## diamond cubic elemental silicon (Fd-3m, cubic), zinc-vacancy complex, charge -2, spin 1, about C3v symmetry, nucleus: Si with 4 Si at 2.36 to 2.37 Å, 3.98 Å from the atom with the most spin, mean of 6 alike
DFT-HSE06 results
net spin on the atom (in its Voronoi cell): 0.029 electrons
net s spin on the atom (in its PAW sphere): 0.003 electrons
net p spin on the atom (in its PAW sphere): 0.011 electrons
net d spin on the atom (in its PAW sphere): 0.001 electrons

## 4H-carborundum, complex of substitutional aluminum on the silicon site and a hydrogen interstitial defect, 4H polytype, charge -1, spin 1/2, on the quasi-cubic site of Si, about Cs symmetry, nucleus: Si with 4 C at 1.85 to 1.90 Å, 3.89 Å from the atom with the most spin, mean of 2 alike
DFT-HSE06 results
remark: this charge is never the stable one
net spin on the atom (in its Voronoi cell): 0.022 electrons
net s spin on the atom (in its PAW sphere): 0.004 electrons
net p spin on the atom (in its PAW sphere): 0.013 electrons
net d spin on the atom (in its PAW sphere): 0.001 electrons

## alpha-quartz SiO2 (P3221), vacancy of Si next to interstitial Li, charge -2, spin 1/2, about C1 symmetry, nucleus: Si with 4 O at 1.61 to 1.62 Å, 4.21 Å from the atom with the most spin
DD-PBE0 on HSE06 geometries results
remark: HSE06, which gave the structure, may spread the hole too far
net spin on the atom (in its Voronoi cell): 0.001 electrons

## monoclinic HfO2 (P21/c), Cu on Hf's site, charge 0, spin 1/2, about C1 symmetry, nucleus: Hf with 7 O at 2.06 to 2.16 Å, 2.06 Å from the atom with the most spin
PBEsol on HSE06 geometries results
remark: a lower, rearranged state exists
net spin on the atom (in its Voronoi cell): -0.014 electrons